First-principles data

PBEsol predicts that Al₃Ag₂Ti [No. 6] (on the lattice of TiCu2Al3) has a calculated band gap of 0.00 eV.